Computed values

At the DFT-PBEsol level, the band of the antisymmetric deformation of CH3 bonded to C (the higher in wavenumber of 2 such; 3 modes per cell) at the reacting site after the step AlMe2(OiPr) → AlMe(OiPr)* + Me* on bare Ru(0001) surface (lateral cell size 1.0 nm²) (remark: not checked against measurements; the product may have lower forms) shows an infrared band strength per cell for out-of-plane polarisation of 3.6 km/mol.
At the r2SCAN+rVV10 level, the reaction La(OH)3* → La vacancy + La(OH)3(g) at a top La atom (originally bonded to 8 Cl) on LaCl$_{3}$(10-10) (lateral cell area of 1.96 nm²) (remark: not checked against measurements) shows an E$_{des}$(etch product) of 5.75 eV.
According to rev-vdW-DF2, the band of the Ir-H stretch of IrH bonded to 9 Ir (one mode per cell) at the reacting site before the step Me* + H* → CH4 (earlier: CH4 dissociates at a bond to H) on bare Ir(111) surface (lateral cell size 1.0 nm²) has an average length of the stretching bonds of 1.606 Å.
According to DFT-r2SCAN, a primary knock-on oxygen atom in hafnium oxide (HfO$_{2}$) (monoclinic baddeleyite, a < b < c, β = 99°, PKA site CN = 3 (Hf), N = 192 atoms, T = 0 K, recoil angle ≈ 3° to [010] and 40° to a bonded neighbor's direction, O atom 2.5 Å ahead at impact parameter 1.2 Å, E$_{PKA}$ = 22.6 eV, one MD run) (remark: not checked against measurements) has a total formation energy of the relaxed residual defects of 4.97 eV.
At the DFT-HSE06 level, a regular Si-Si bond site with fluorine added near the interface between SiO$_{2}$ and a (001)-oriented Si substrate (model 2) (1.9 Å from interface 1 on the Si side) (remark: one site in one model; shallow levels aren't counted; the passivant doesn't stay bonded at the defect; the defect moves or rebonds away from this site; its rebonding leaves an atom further out short of a bond) shows a stable charge state at the Si VBM of 1 e and a q(E$_{F}$ = E$_{C}$), Si of -1 e.
According to LAK on r2SCAN geometries, an O atom (bonded to 3 Ga; 2.96 Å from the defect) at an O vacancy (charge 0; the missing O was bonded to 3 Ga; nearest metals Ga at 1.4 Å, Ga at 1.8 Å, Ga at 2.2 Å, Ga at 2.8 Å and Ga at 3.0 Å) in amorphous Ga2O3 (remark: such values missed their lab check; a learned potential made the glass) has a ¹⁷O C_Q of 4.95 MHz.
At the HSE06 ΔSCF on r2SCAN geometries level, an O atom (of a hydroxyl; neighbours Ga at 1.89 Å (which has 5 O), Ga at 1.90 Å (4 O); H at 1.002 Å; 1.0 Å from the defect) at interstitial H (charge -1; as a hydroxyl; nearest metals Ga at 2.3 Å, Ga at 2.4 Å, Ga at 2.6 Å, Ga at 2.7 Å and Ga at 2.8 Å) in amorphous In-Ga-Zn oxide (In:Ga:Zn = 1:4:1) (remark: a learned potential made the glass; metals trap two of the electrons, and in HSE06 such forms are almost never as stable as charge +1; includes a lasting rearrangement of the glass; without the cell's charged background, about 0.2 eV higher per unit of positive charge) shows an O 1s BE shift vs. mean O BE of the defect-free film of 1.75 eV.
According to ωB97M-V//ωB97X-D3(BJ), the gas-phase insertion WH2Cp2 + SiHCl → WH(SiH2Cl)Cp2 (remark: this method missed its lab check on transition metals' reaction enthalpies) has a H(products) − H(reactants) at 298 K of -241.9 kJ/mol, a Gibbs free energy of the products relative to the reactants at 100 °C and 1 bar of -175.3 kJ/mol, a Gibbs free energy of the products relative to the reactants at 200 °C and 1 bar of -156.8 kJ/mol, a Gibbs free energy of the products relative to the reactants at 300 °C and 1 bar of -138.3 kJ/mol and a Gibbs free energy of the products relative to the reactants at 400 °C and 1 bar of -119.9 kJ/mol.
At the DFT-r2SCAN level, Pd on Zr's site in ZrSiO4 (I41/amd) (remark: this charge state isn't settled) shows a Bader charge on Pd for defect charge state q = +2 of 1.62 e and a Bader charge on Pd for defect charge state q = +1 of 1.61 e.
At the r2SCAN on HSE06 geometries level, the ($\mathrm{P_{N}}$–$\mathrm{Fe_{Ga}}$) defect complex in wurtzite gallium nitride (P6$_{3}$mc, no. 186) (charge +1, spin 2, about C3v symmetry, nucleus: Fe with 3 N at 1.91 Å and 1 P at 2.22 Å, part of the defect and with the most spin) (remark: transition-metal guests' couplings missed their lab check; may be spin-contaminated; the orbital term is left out, and may be large) shows an isotropic component of the ⁵⁷Fe A tensor of -6.45 MHz and an axial component T of the ⁵⁷Fe hyperfine tensor (A∥ = a$_{iso}$ + 2T) of -3.24 MHz.
According to DFT-r2SCAN, normal Al-O bond near the interface of a-Al$_{2}$O$_{3}$ on a-SiO$_{2}$ (0.6 Å into the amorphous Al2O3 from interface 1, total charge 0, reaction: among the atoms of Al-O + HF, a step that breaks Al-O, Al-O, Al-F and O-H and forms Al-F, Al-F, O-H and O-H) (remark: one path at one site in one model; a more direct path may be much lower; not checked against measurements) has a barrier for the forward reaction of 2.62 eV and an activation energy of the reverse reaction of 2.23 eV.
According to PBEsol ΔSCF on r2SCAN+rVV10 geometries, an O atom (in C12H28HfO4; bonded to C and Hf, and to Si of the surface) of reacted Hf(OiPr)4 (split into C9H21HfO3 (on O) and C3H7O (on Si)) on amorphous SiO2 with 4.1 Si-CH3 per nm² (coverage 0.34 per nm²) (remark: its lab check passed, but had no case like this; one small patch, and a learned potential made the glass; other products may be lower) has an O 1s binding energy (referenced to the vacuum level of the adsorbate-free surface, calibrated to one measured line) of 537.63 eV and an O 1s CLS relative to the substrate component of 0.33 eV.
According to r2SCAN on HSE06 geometries, a $\mathrm{Nb_{Al}}$ center in alpha-alumina (-1 charge state, S = 3/2, symmetry close to C3) has a N↑ − N↓ summed over all Al atoms of 0.11 electrons, a N↑ − N↓ summed over all Nb atoms of 2.18 electrons and a N↑ − N↓ summed over all O atoms of 0.71 electrons.
At the DFT-HSE06 level, a $\mathrm{Ge_{La}}$ center in A-type lanthanum oxide (charge -2, spin 1/2, about C1 symmetry, nucleus: La with 7 O at 2.33 to 3.15 Å, 3.71 Å from the atom with the most spin) (remark: this charge is never the stable one; the isotropic part lacks core polarization) shows a ¹³⁹La A-tensor principal component (smallest in magnitude) of 10.1 MHz, an intermediate-magnitude principal value of the ¹³⁹La hyperfine tensor of 10.7 MHz and an eigenvalue of the ¹³⁹La hyperfine interaction tensor with the largest absolute value of 21.7 MHz.
According to optB88-vdW on rev-vdW-DF2 geometries, an ordered monolayer of the thiol C18H38S (R-SH → RS* + ½ H2, R = octadecyl) on pristine Co(0001) (remark: not checked against measurements; a small difference, which magnifies errors) has a differential reaction energy per molecule from 3.81 to 4.76 molecules/nm² (negative = favorable) of -3.8 eV and a differential reaction energy per molecule from 4.76 to 5.44 molecules/nm² (negative = favorable) of -3.9 eV.
According to transition-state theory on r2SCAN+rVV10, the reaction Ge-Se + NH3 → Ge-NH2 + H-Se of one molecule with one Ge-Se bond in non-crystalline GeSe (one bond selected for low E$_{product}$, r = 2.51 Å, θ(Ge–Se–Ge) = 101°, nearest neighbors of attacked Ge: 3 Se, of leaving Se: 2 Ge) (remark: not checked against measurements; a learned potential made the glass; the attacked bond doesn't fully break; no tunnelling or back reaction) has a log10 of the attempt frequency in s⁻¹ at 25 °C, including the zero-point energy factor of 15.6, an intrinsic rate constant at 400 °C with the molecule in place at the bond (log10 of the value in s⁻¹) of 4.7, a log₁₀ of the pseudo-first-order rate constant per bond in s⁻¹, in equilibrium with gas at 1 bar and 400 °C of -5.1, a log10 of the attempt frequency in s⁻¹ at 400 °C, including the zero-point energy factor of 14.1, an intrinsic rate constant at 900 °C with the molecule in place at the bond (log10 of the value in s⁻¹) of 8.3 and a log₁₀ of the pseudo-first-order rate constant per bond in s⁻¹, in equilibrium with gas at 1 bar and 900 °C of -0.6.
According to LAK on r2SCAN geometries, an O atom (bonded to 2 In, 1 Ga and 1 Zn; 2.91 Å from the defect) at an O vacancy with one H 2.1 Å away (charge -1; as H on metal; the missing O was bonded to 1 In, 1 Ga and 1 Zn; the metals nearest to the vacant site are Zn at 1.5 Å, Ga at 1.6 Å, In at 2.4 Å, Ga at 3.1 Å and Zn at 3.3 Å) in amorphous In-Ga-Zn oxide (In:Ga:Zn = 1:3:2) (remark: such values missed their lab check; a learned potential made the glass; the structure isn't a minimum in HSE06; metals trap two of the electrons, and in HSE06 such forms are almost never as stable as charge +1) has a ¹⁷O C_Q of 2.35 MHz.
According to DFT-r2SCAN, Os (P63/mmc) (in shear on (0001) along [1-100], other stresses relaxed) has a relative change in shear-plane spacing at 1.4% shear strain of 0.0 %, a relative change in shear-plane spacing at 3.5% shear strain of 0.1 %, a relative change in shear-plane spacing at 7% shear strain of 0.5 %, a relative change in shear-plane spacing at 10.5% shear strain of 1.0 %, a relative change in shear-plane spacing at 12.2% shear strain of 1.3 % and a relative change in shear-plane spacing at 14% shear strain of 1.6 %.
At the CCSD(T)//ωB97X-D3(BJ) level, gas-phase ligand exchange between ZnH(C$_{2}$H$_{5}$) and SiH$_{4}$ to form ZnH$_{2}$ and SiH$_{3}$CH$_{2}$CH$_{3}$ (remark: not checked against measurements) shows a H(products) − H(reactants) at 298 K of -10.9 kJ/mol.
According to DFT-HSE06, nitrogen on the oxygen site near the interface of a-HfO$_{2}$ on a-InGaZn$_{4}$O$_{7}$ (layer: amorphous HfO$_{2}$, distance from interface 2: 1.7 Å, bonded atoms: 3 Hf) (remark: one site in one model; a metastable level; includes a wider rearrangement of the stack; not converged with the cell's size; this method missed its lab check; includes rebonding) has a charge transition level above the a-InGaZn$_{4}$O$_{7}$ VBM for +4 → +5, at the fixed geometry of the initial charge state of 0.57 eV, a Franck-Condon shift in the final state of the +4 → +5 charge transition of 1.71 eV and a mass-weighted atomic displacement on charge capture or emission, ΔQ (+5/+4) of 6.9 amu^½ Å.
At the DFT-r2SCAN level, H diffusion along the (11-21)[1-100] symmetric tilt grain boundary in hcp Ti (remark: this method missed its lab check) shows a diffusion activation energy along [1-100], including any defect formation of 0.31 eV, a diffusion activation energy along [11-2-6], including any defect formation of 0.32 eV, an activation energy difference relative to bulk diffusion, along the easiest direction of -0.24 eV and a ΔQ + E$_{seg}$ for the direction of lowest activation energy, with ΔQ = Q$_{gb}$ − Q$_{bulk}$ of -0.20 eV.
According to r2SCAN+rVV10 on r2SCAN geometries, an Zr atom dissolved interstitially in amorphous HfO$_{2}$ (ground-state site in each structural model, averaged over models) (remark: not checked against measurements; a learned potential made the glass; charge or spin leaves the guest in some cells; a charge between them is left out, as it didn't stay on the guest) has a (3+/1+) level relative to the valence band maximum of 3.36 eV.
According to r2SCAN+rVV10, Mn_6/GaAs(110) (clean surface) (remark: this method missed its lab check; reactions weren't searched for, so a lower one may exist) has an energy of the configuration with broken surface bonds relative to the lowest-energy intact one of -0.17 eV.
According to LAK on r2SCAN geometries, an O atom (of a hydroxyl; neighbours Zn at 2.12 Å (which has 5 O), In at 2.18 Å (5 O), In at 2.34 Å (6 O); H at 0.987 Å; 0.99 Å from the defect) at interstitial H (charge +1; as a hydroxyl; nearest metals In at 2.5 Å, Zn at 2.5 Å, In at 2.6 Å, In at 2.8 Å and In at 3.0 Å) in amorphous phase of In-Ga-Zn-O with 4:1:1 cation stoichiometry (remark: such values missed their lab check; a learned potential made the glass) has a ¹⁷O C_Q of -4.73 MHz and a quadrupolar asymmetry of 0.52.